DFT results

| Crystal | Case | Functional | Remark | Result |
|---|---|---|---|---|
| TiN(111) surface with a full O monolayer at bulk-continuation N sites, one in three O present as O-H | (1,3-cyclohexadiene)(p-cymene)ruthenium adsorbed, slab cell with a surface area of 0.93 nm² | transition-state theory on optB88-vdW//r²SCAN+rVV10 | not checked against measurements; crowded by its periodic images | molecular desorption activation energy from the local Arrhenius slope at 250 °C 1.41 eV; log10 k_des (k_des in s⁻¹) for desorption of the intact molecule at 150 °C 1.6; log10 k_des (k_des in s⁻¹) for desorption of the intact molecule at 250 °C 4.8; log10 k_des (k_des in s⁻¹) for desorption of the intact molecule at 350 °C 7.0; log10 k_des (k_des in s⁻¹) for desorption of the intact molecule at 450 °C 8.5 |
| amorphous HfO₂ surface with an OH density of 6.7 nm⁻² | trichloro(cyclopentadienyl)hafnium adsorbed on a full inhibitor layer of acetic acid (bound by AcOH + OH* → C2H3O2* + H2O; 6.7 per nm²), slab cell with a surface area of 1.19 nm² | rev-vdW-DF2//r²SCAN+rVV10 | not checked against measurements; one patch of a glass that a learned potential made | molecular adsorption energy (negative if bound) -0.96 eV |